Computed values

CsRbCd2Sb2 in P-3m1 by r²SCAN+rVV10 shifted to the HSE06 gap -> theoretical absorption onset energy minus bandgap 0.02 eV, direct absorption onset at α = 10 μm⁻¹ 1.11 eV, 589 nm absorption coefficient due to k-conserving transitions 17 per μm, theoretical maximum power conversion efficiency of a 0.5 μm thick solar cell from direct absorption 24.4 %
Cs$_{2}$PuI$_{2}$Cl$_{4}$ in C2/m by r²SCAN+rVV10 shifted to the HSE06 gap -> theoretical absorption onset energy minus bandgap 0.13 eV, direct absorption onset at α = 10 μm⁻¹ 2.99 eV, 589 nm absorption coefficient due to k-conserving transitions 3.8 per μm, theoretical maximum power conversion efficiency of a 0.5 μm thick solar cell from direct absorption 19.0 %